DFT results

According to PBEsol, ScTlSe2 in P6_3/mmc, hexagonal has a bulk modulus of 49 GPa.

At the rMS-RPBEl level, Mg2CdHgZnSe5 in Cm, monoclinic (remark: doubtful: it includes the strain energy of another functional's geometry) shows a formation energy of -0.75 eV per atom.

At the r2SCAN level, β-Y2Si2O7 in C2/m, monoclinic (-1% isotropic strain within the (001) plane) shows an energy relative to the unstrained cell of 1.767 meV/atom and a mean in-plane stress, positive in tension of -2.184 GPa.

At the r2SCAN level, Cu2MoBr6 in R-3, rhombohedral (-1.2% isotropic strain within the (0001) plane) shows a net magnetic moment of 0.22 μB per atom.

At the HSE06 level, RbScCdBr6 in P312 shows a computed smallest direct gap of 4.293 eV.

At the MACE-MPA-0 (machine-learned potential) level, LaPdZn2Al in Imm2, orthorhombic shows a shear modulus (Hill average) of 21.33 GPa, a Young's modulus (Hill average) of 57.76 GPa, a Poisson's ratio (Hill average) of 0.354, a longitudinal speed of sound in a polycrystal of 3.754 km/s, a transverse speed of sound in a polycrystal of 1.786 km/s and an elastic Debye temperature of 220.3 K.

At the HSE06 level, LiMoOsAl in F-43m, cubic (+1.2% isotropic strain within the (001) plane) (remark: without LO-TO splitting) shows a highest zone-center phonon frequency of 481 cm⁻¹.

At the r2SCAN level, In2Ga3P2As3 in R3m shows a mean electron effective mass of 0.05 electron masses.

According to PBEsol, Rh5Pd in P4/mmm, tetragonal has a resistivity from phonons at 300 K (in the basal plane) of 6.982 μΩ cm, a resistivity from phonons at 300 K (along c) of 8.584 μΩ cm, an electron-phonon coupling constant λ of 0.392 and an electrons' mean free path at 300 K of 6.067 nm.

At the CHGNet 0.3.0 (machine-learned potential) level, Cd3S2Se in Immm, orthorhombic (at 1.5 GPa) (remark: without LO-TO splitting) shows a highest zone-center phonon frequency of 189 cm⁻¹.

At the HSE06 level, Mn2NiPt9 in P-3m1, trigonal (under biaxial strain of +2.4% in the (0001) plane, other dimensions fixed) shows a density of states within about 0.4 eV of the Fermi level of 0.582 states/eV per atom, a spin polarisation near the Fermi level of -10.31 % and a largest spin moment on one atom of 4.428 μB.

According to PBEsol, GeSi2 in Imma (-1% biaxial strain in the (001) plane) has a volume of 20.6 Å³ per atom.